Calculated properties

Within ωB97M-V//ωB97X-D3(BJ), the gas-phase dissociation MoO2(OMe)⁻ → MoO(OMe) + O⁻ (remark: not checked against measurements) is found to have a dissociation energy at 0 K of 6.60 eV.
Within DD-PBE0 on HSE06 geometries, an O interstitial in bixbyite indium(III) oxide (space group Ia-3) (charge +1, spin 1/2, about C1 symmetry, nucleus: In with 6 O at 2.08 to 2.21 Å, 3.15 Å from the atom with the most spin) (remark: the isotropic part lacks core polarization) is found to have an isotropic ¹¹⁵In hyperfine coupling a of -25.7 MHz and an axial ¹¹⁵In hyperfine coupling b (A∥ = a + 2b) of -0.36 MHz.
Within ωB97M-V/C-PCM//B3LYP-D4, Si–Ge bond cleavage in SiH(GeH<sub>3</sub>)(OH)-GeH<sub>3</sub> (a cluster model of SiGe) by HF<sub>2</sub>⁻ in aqueous solution (3 further explicit waters, etchant at 1 mol/L, associative path) (remark: this method missed its lab check; in ωB97M-V/SMD it lies below a neighboring minimum, so is no barrier from that side) is found to have a Gibbs energy of the fourth transition state relative to the separated reactants (H transfer, 25 °C) of 22.4 kJ/mol.
polar orthorhombic (Pca21) Hf0.5Zr0.5O2 with La on 3.12% of the cation sites, Sc on 3.12% of the cation sites and compensating vacancies on 1.56% of the O sites (stress-free, one quasi-random Hf15Zr15LaScO63 cell, uniform polarization reversal with the polar and spacer layers swapping roles) was studied in r2SCAN+rVV10, where its mean travel of the anions relative to the cations equals 0.529 Å and its effective charge of an anion over its travel equals -1.95 e.
A C atom (bonded to O and N; one of 4 alike) of gaseous tetrakis(isocyanato)silane (Si(NCO)4) (isolated molecule) was studied in r2SCAN on r2SCAN+rVV10 geometries, where its Bader charge of C (ground state) equals 2.02 e and its Bader charge of C (with the core hole, counting its charge) equals 0.58 e.
Within DD-r2SCAN, a C dopant on an O site next to a Si dopant on a Hf site in ordered Hf<sub>0.5</sub>Zr<sub>0.5</sub>O<sub>2</sub> (space group Pc) (an ordered alloy, in its lowest form at each charge) (remark: its two charges lie on unlike sites or axes; not checked against measurements) is found to have a transition level above valence band (+2/+1) of 3.63 eV, a pressure coefficient of the transition level's height above the valence band (+2/+1) of 39 meV/GPa and a pressure coefficient of the transition level's depth below the conduction band (+2/+1) of -26 meV/GPa.
wurtzite AlN co-doped with Mg (16.7% of cation sites) and Ti (16.7% of cation sites) ((0001) film at +2% biaxial strain, one quasi-random Al32Mg8Ti8N48 cell, single domain) was studied in PBEsol (remark: the same calculation in r2SCAN+rVV10 missed its lab check), where its piezoelectric constant d33,f of a clamped film (along its normal) equals 16.53 pm/V.
Within r2SCAN + Landauer transport, the Σ3 (111) symmetric tilt grain boundary about the [1-10] axis in CsCl-type NiAl, with an interstitial O (7.04 solute atoms per nm²) (remark: this method missed its lab check on pure metals' clean boundaries; may not be converged) is found to have a specific resistance added to the clean boundary's of 0.231 fΩ m², a specific resistance of 0.931 fΩ m², a mean electron reflection probability of 50.1 % and a Landauer conductance per area of 0.5382 ×10¹⁵ S/m².
Within PBEsol at r2SCAN's lattice, C on O's site next to Ge on Si's site in α-quartz SiO2 (space group P3221) (charge -2, C1 symmetry) is found to have a mean distance from C to 2 Si neighbours (for the defect's C) of 1.774 Å.
Within optB88-vdW//r2SCAN+rVV10, Mo(CO)6 adsorbed on a full inhibitor layer of isopropanol (bound by iPrOH → C3H7O* + ½ H2; 3.9 per nm²) on clean (110) surface of molybdenum (1.54 nm² cell) (remark: not checked against measurements) is found to have a molecular adsorption energy (negative if bound) of -0.51 eV.
Within ωB97M-V//ωB97X-D3(BJ), the gas-phase dissociation ZnEt(nBu) → ZnEt + nBu (remark: not checked against measurements) is found to have a bond dissociation energy at 0 K of 2.88 eV.
The Ni vacancy in dinickel silicide (Ni<sub>2</sub>Si) (space group Pnma) (the 4c Ni site whose nearest neighbor is Si at 2.32 Å) was studied in RPBE + dilute-defect thermodynamics (remark: not checked against measurements), where its effective formation energy at low temperature (stoichiometric crystal) equals 0.84 eV.
MoBr adsorbed on Si-terminated tetragonal MoSi2(112) was studied in r2SCAN+rVV10//rev-vdW-DF2 (remark: the same calculation in rev-vdW-DF2 missed its lab check), where its formation energy (against Mo(s), HBr(g) and H2(g)) equals -1.74 eV.
the gas-phase dissociation CH2NMe2⁺ → NMe2 + CH2⁺ (parent molecule: dimethylaminomethyl radical) was studied in ωB97M-V//ωB97X-D3(BJ) (remark: not checked against measurements), where its dissociation energy at 0 K equals 8.89 eV.
An In dopant on a Hf site in monoclinic hafnia (charge -1, no free-carrier scattering, 1e20 defects/cm³, averaged over directions) was studied in r2SCAN + T-matrix and Boltzmann transport (remark: this method missed its lab check on dopants that give free carriers; the defect's scattering is probably a little low; the host's anharmonic force constants fit less well than usual), where its lattice thermal conductivity at 300 K (free paths limited by boundaries to 20 nm) equals 5.21 W/(m K), its lattice thermal conductivity at 300 K (free paths limited by boundaries to 100 nm) equals 8.07 W/(m K) and its lattice thermal conductivity at 300 K (free paths limited by boundaries to 1000 nm) equals 11.1 W/(m K).
Within r2SCAN, an O atom (of a hydroxyl; neighbours In at 2.23 Å (which has 5 O), In at 2.26 Å (5 O), Zn at 2.37 Å (4 O); H at 0.966 Å; 0.97 Å from the defect) at interstitial H (charge +1; as a hydroxyl; nearest metals In at 2.7 Å, In at 2.8 Å, Zn at 2.9 Å, In at 3.2 Å and In at 3.6 Å) in reduced-density amorphous InGaZnO<sub>4</sub> (ρ = 4.75 g cm⁻³) (remark: not checked against measurements; a learned potential made the glass; includes a lasting rearrangement of the glass; without the cell's charged background, about 0.2 eV higher per unit of positive charge; with the core hole its sign may differ) is found to have an initial-state O 1s binding-energy shift (relative to its element's mean in the defect-free film) of 1.27 eV and an initial-state O 1s binding-energy shift (relative to the same atom without the defect) of 1.63 eV.
A C dopant on an O site in β-gallium(III) oxide (on the O site with 3 Ga neighbours at a mean 1.87 Å, net spin 0 μB at charge +2 and 1 μB at charge +1, in a metastable form at charge +2) was studied in HISS (remark: one charge is never the lowest (negative U); a lower electronic state was found; such values missed their lab check), where its vertical emission energy if radiative (electron capture at charge +2) equals 1.62 eV and its vertical photoionization energy (electron release from charge +1) equals 4.96 eV.
Within LAK ΔSCF on r2SCAN geometries, an O atom (neighbours Ga at 1.85 Å (which has 4 O), Ga at 1.86 Å (4 O), In at 2.13 Å (5 O); 3.92 Å from the defect) at an O vacancy (charge 0; the missing O was bonded to 1 In and 3 Ga; nearest metals In at 1.8 Å, Ga at 2.0 Å, Ga at 2.3 Å, Ga at 2.3 Å and Zn at 3.5 Å) in amorphous InGaZnO_x (In/Ga/Zn molar ratio 2/3/1) (remark: not checked against measurements; a learned potential made the glass) is found to have a core-level O 1s binding-energy shift (relative to its element's mean in the defect-free film) of 0.43 eV.
gaseous SeO3 (name: selenium trioxide) was studied in CCSD(T)//ωB97X-D3(BJ), where its vertical ionization energy equals 12.93 eV and its adiabatic electron affinity equals 3.19 eV.
Within optB88-vdW//rev-vdW-DF2, the Langmuir–Hinshelwood step cyclo[C(CH)CHCHCHCH](a) + O(a) → cyclo[C(C)CHCHCHCH](a) + OH(a) over Ru(0001) (remark: not checked against measurements) is found to have a reaction energy (each species adsorbed separately) of 0.48 eV.
Within r2SCAN+rVV10, polar orthorhombic (Pca21) HfO2 with Ti on 6.25% of the cation sites ((111) film at 0% biaxial strain, one quasi-random Hf30Ti2O64 cell, uniform polarization reversal with oxygen crossing the cation planes, through Pbcm) (remark: not checked against measurements) is found to have a switching barrier of 155.5 meV per formula unit, an energy of the reversed state relative to the start, with the dopants left in place of 0.1 meV per formula unit, a spontaneous polarization (half the charge switched along c) of 68.9 μC/cm² and a spontaneous polarization (normal to the film) of 40.2 μC/cm².
The mean line of the regular Si atoms inside the Si in a stack of SiO<sub>2</sub>/Si(110) was studied in PBEsol ΔSCF on HSE06 geometries (remark: one small model of the interface), where its core-level Si 2p binding energy (from the valence band maximum of Si, calibrated to one measured line) equals 99.59 eV.
Within HSE06 on r2SCAN geometries, a Zn atom (neighbours O at 1.94, 2.02 and 2.02 Å; nearest metal Zn at 2.88 Å; 1.87 Å from the defect) with the most spin in its sphere at an O vacancy (charge +1; the missing O was bonded to 2 In and 2 Zn; nearest metals Zn at 1.9 Å, Zn at 2.0 Å, In at 2.4 Å, In at 2.5 Å and Ga at 3.3 Å) in amorphous In-Ga-Zn oxide (In:Ga:Zn = 2:1:1) (remark: a learned potential made the glass; it may ionize in a larger cell; this form is never the stable one in HSE06) is found to have a net s spin on the atom (in its PAW sphere) of 0.082 electrons, a net p spin on the atom (in its PAW sphere) of 0.043 electrons and a net d spin on the atom (in its PAW sphere) of -0.001 electrons.
Within HSE06 on r2SCAN+rVV10 geometries, a free-standing (100) film of 6 cation layers cut from brookite (Pbca) TiO2 (indexed on a 9.2 × 5.4 × 5.1 Å cell, with 1 HF taken up on each face per 28 Å² cell) (remark: not checked against measurements; sensitive to the arrangement of H; the k-mesh can miss a band edge) is found to have an ionisation energy (mean of both faces) of 9.04 eV, an electron affinity (mean of both faces) of 5.13 eV and a calculated band gap (counting any surface states) of 3.9 eV.
the isolated neutral Ru–Ir diatomic system (lowest electronic state found) was studied in scalar-relativistic r2SCAN, where its energy of the next electron configuration found above the lowest (0.4 Å apart) equals 0.45 eV, its energy of the next electron configuration found above the lowest (0.45 Å apart) equals 0.47 eV, its energy of the next electron configuration found above the lowest (0.5 Å apart) equals 0.64 eV, its energy of the next electron configuration found above the lowest (0.6 Å apart) equals 0.31 eV, its energy of the next electron configuration found above the lowest (0.7 Å apart) equals 0.24 eV and its energy of the next electron configuration found above the lowest (0.8 Å apart) equals 0.16 eV.
HfCuSi (space group Pnma) (r2SCAN structure, axes b < a < c) was studied in r2SCAN with spin–orbit coupling + Boltzmann transport with a constant relaxation time (remark: the same calculation in r2SCAN missed its lab check on Hall coefficients for a constant mean free path), where its ordinary weak-field Hall coefficient at 295 K (negative if electron-like) (field along a) equals 3.75 ×10⁻¹⁰ m³/C, its ordinary weak-field Hall coefficient at 295 K (negative if electron-like) (field along b) equals 3.83 ×10⁻¹⁰ m³/C, its ordinary weak-field Hall coefficient at 295 K (negative if electron-like) (field along c) equals 2.64 ×10⁻¹⁰ m³/C and its ordinary weak-field Hall coefficient at 295 K (negative if electron-like) (averaged over directions) equals 3.41 ×10⁻¹⁰ m³/C.
Ge–Ge oxidation in GeH(GeH<sub>3</sub>)F–GeH<sub>3</sub> (Ge cluster model) by CH3CO3H(aq) (3 further explicit waters, etchant at 1 mol/L, multistep oxidation) was studied in ωB97M-V/C-PCM//B3LYP-D4 (remark: this method missed its lab check; in ωB97M-V/SMD it lies below a neighboring minimum, so is no barrier from that side), where its Gibbs energy of the first transition state relative to the separated reactants (Ge-O forms and 2 H transfers, 25 °C) equals 64.2 kJ/mol.
Cl on O's site next to a vacancy of Al in α-Al2O3 (space group R-3c) (charge -1, spin 1/2, about C1 symmetry, nucleus: Al with 6 O at 1.76 to 2.08 Å, 1.95 Å from the atom with the most spin) was studied in HSE06 (remark: the isotropic part lacks core polarization), where its isotropic ²⁷Al hyperfine coupling a equals -15.6 MHz and its axial ²⁷Al hyperfine coupling b (A∥ = a + 2b) equals 1.08 MHz.
the gas-phase dissociation InH(NMe3) → InH + NMe3 was studied in ωB97M-V//ωB97X-D3(BJ) (remark: not checked against measurements), where its bond dissociation energy at 0 K equals 0.52 eV.
Within r2SCAN+rVV10, one Zn atom on free-standing monolayer 1H-MoS2 with two S vacancies, one in each face and as close as they can be (where it lands) is found to have a Bader charge of Zn of 0.36 e, a Hirshfeld moment of Zn of 0.16 μB, a net spin moment of 2 μB and a shortest Zn-Mo distance of 2.60 Å.
Within B2GP-PLYP-D3(BJ)//ωB97X-D3(BJ), the gas-phase ion-pair formation e⁻ + MoO2(OiPr) → MoO2⁻ + OiPr⁺ (rearranged) + e⁻ (remark: not checked against measurements) is found to have a thermochemical threshold energy at 0 K of 8.42 eV.
Within PBE0-D3(BJ), gaseous SnMe (remark: spin-orbit coupling is treated only roughly) is found to have a Sn-C distance (centre to ligand) of 2.191 Å, an intrinsic atomic orbital charge on the central Sn of 0.30 e and a Bader charge on the central Sn of 0.44 e.